Calculated properties

At the r2SCAN meta-GGA level, the Σ73 (981)[-111] symmetric tilt grain boundary in bcc W shows a smallest distance between two W atoms of 2.48 Å.